Crystal & Space group & Case & Functional & Remark & Result \\
\hline
clean Si(100)-p(2×2) surface with asymmetric dimers & - & N atom (bonded to 2 C and Hf, and to Si of the surface; one of 2 alike) of intact adsorbed Hf(NEtMe)4, coverage 0.42 per nm² & r2SCAN+rVV10 & - & shortest bond length N-C 1.49 Å; longest bond length N-C 1.50 Å; bond length N-Hf 2.38 Å; bond length N-Si (to the surface) 1.86 Å; height above the adsorbate-free surface's top heavy atom 1.3 Å \\
H interstitial adjacent to the In-terminated InAs(001)/Al2O3 interface & - & 2.0 Å into the InAs from interface 2, the lower cation-terminated (001) face of InAs against Al2O3, bonded to 1 As at charge +1, bonded to 1 In at charge -1 & r²SCAN & one site in one model; includes a wider rearrangement of the stack; not converged with the cell's size; the same calculation in HSE06 missed its lab check & effective correlation energy U (charge 0) -0.94 eV \\
bare GaN(10-10) & - & ordered monolayer of the thiol C6H5F9S (R-SH → RS* + H*, R = 1H,1H,2H,2H-perfluorohexyl, H* on a surface anion) & BEEF-vdW on rev-vdW-DF2 geometries & this kind of calculation missed its lab check & packing density with the lowest energy per molecule (out of 2.03, 2.43 and 3.04) 3.04 molecules/nm² \\
alpha-quartz SiO2 & - & S–Al defect pair (S_O–Al_Si), charge +3, C1 symmetry, atom: the defect's S, with 2 O as neighbours & r²SCAN & the structure may be metastable in r2SCAN & single-atom (Einstein) wavenumber (stiffest axis, with all other atoms held) 570 cm-1; single-atom (Einstein) wavenumber (middle axis, with all other atoms held) 372 cm-1; single-atom (Einstein) wavenumber (softest axis, with all other atoms held) 282 cm-1 \\
TaO(C2O4)(OH)3²⁻ ion in water solution & - & distorted octahedral, singlet, ligand bound by 2 carboxyl O; ligand, in any protonation state: oxalate & ωB97M-V/SMD//B3LYP-D4 with no outer waters & - & lowest Wiberg bond order from Ta to the ligand's carboxyl O 0.27; highest Wiberg bond order from Ta to the ligand's carboxyl O 0.40; Wiberg bond order from Ta to oxo 1.61; lowest Wiberg bond order from Ta to hydroxide 0.74; highest Wiberg bond order from Ta to hydroxide 0.76 \\
Ti2AlN & P63/mmc & diffusion of interstitial Os & r²SCAN & - & magnetic moment of Os (in the lowest state) 0 μB; relaxation volume (in the lowest state) 12.2 Å³; shortest Os-Al distance (in the lowest state) 2.30 Å; shortest Os-Ti distance (in the lowest state) 2.58 Å \\
w-AlN & - & Ge–C defect pair (Ge_Al–C_N), charge +1, spin 1/2, about Cs symmetry, nucleus: N with 4 Al at 1.86 to 1.91 Å, 3.15 Å from the atom with the most spin, mean of 2 alike & DD-PBE0 on HSE06 geometries & the sign means little, as η is near 1 & quadrupole coupling eQVzz/h of ¹⁴N 0.16 MHz \\
HfN & Fm-3m & Ga substitutional on N, rich limits set by the pure elements or spontaneous vacancies, ignoring other compounds & r²SCAN & not checked against measurements & solution energy (Hf-rich, Ga from bulk Ga) 3.49 eV; solution energy (N-rich, Ga from bulk Ga) 4.38 eV \\
gas-phase reaction In(NMe2)3 → InH(NMe2)2 + MeN=CH2 & - & - & transition-state theory on r2SCAN-D4//PBE0-D3(BJ) & not checked against measurements & log10 of the high-pressure rate constant in s⁻¹ (200 °C) -2.4; log10 of the high-pressure rate constant in s⁻¹ (300 °C) 0.4; log10 of the high-pressure rate constant in s⁻¹ (400 °C) 2.4 \\
Si dangling bond (backed by three O) with added H near the interface of SiO2 on Si(001) under 1.5% biaxial tension & - & 3.6 Å into the amorphous SiO2 from interface 2 & r²SCAN & one site in one model; a lower structure may be missing; the same calculation in HSE06 missed its lab check & binding energy (positive if bound) relative to interstitial H 5.2 Å into the amorphous SiO2 (Fermi level at the VBM of Si) 2.76 eV; binding energy (positive if bound) relative to interstitial H 5.2 Å into the amorphous SiO2 (Fermi level at mid-gap of Si) 3.02 eV; binding energy (positive if bound) relative to interstitial H 5.2 Å into the amorphous SiO2 (Fermi level at the CBM of Si) 3.27 eV \\
F-doped GaN (P63mc, 2.78% of N sites substituted, 1.2×10²¹ cm⁻³) & - & periodic array of neutral dopants, at the undoped r2SCAN lattice, site symmetry m, no spin-orbit coupling & TASK on r2SCAN geometries & not checked against measurements; another form is close in energy, and other methods may prefer it & shift of the valence band edge on doping (aligned at the host's cores) -0.076 eV; spectral weight kept by the valence band edge 91 %; share of the valence band edge on F 0.3 % \\
Si on Co sites at the coincidence-matched interface of Ta-terminated WC-type TaN(0001) with B20 CoSi(001) & - & one antisite atom per 1.54 nm², matched at 8:21 surface cells, rotated by 0°, TaN strained by -0.5% and -1.5% & r²SCAN & not checked against measurements; an idealized interface, with no sites tried inside the TaN; r2SCAN probably overstates its magnetism; the host has moments that may be an artifact; the interface was relaxed in a higher electronic state; the conductor would break within itself first & free-surface segregation energy from a substitutional site in bulk CoSi (negative if bound) (antisite atom on the CoSi fracture surface) -2.19 eV \\
AlSb & F-43m & in shear on (111) along [-1-12], other stresses relaxed & PBEsol & the same calculation in r2SCAN missed its lab check & ideal shear strength (first peak of the true stress) 6.29 GPa \\
3C-SiC & F-43m & vanadium (V, which isn't a vacancy) on Si's site, in its lowest form at each charge & HSE06 & a charge isn't stable at this strain; not checked against measurements & change in formation energy at -2% biaxial strain in the (001) plane in the most favourable orientation (charge -1, Fermi level at the valence band top) 136 meV \\
polar orthorhombic (Pca21) Hf0.5Zr0.5O2 with Ce on 6.25% of the cation sites & - & (001) film at +3% biaxial strain, one quasi-random Hf15Zr15Ce2O64 cell, lowest unconstrained path found for polarization reversal in 32 formula units & r2SCAN+rVV10 & not checked against measurements; the path passes a structure below both polar states; its saddle is one of uniform reversal & switching barrier 6.2 meV per formula unit \\
V_S–Ga_Sn defect complex in free-standing 1L 1T-SnS2 & - & - & dielectric-dependent range-separated hybrid r2SCAN & such values missed their lab check & transition level above valence band (+1/0) 2.32 eV; transition level below conduction band (+1/0) 1.26 eV; transition level relative to the vacuum level (+1/0) -5.71 eV; transition level above valence band (0/-1) 2.69 eV; transition level below conduction band (0/-1) 0.90 eV; transition level relative to the vacuum level (0/-1) -5.34 eV \\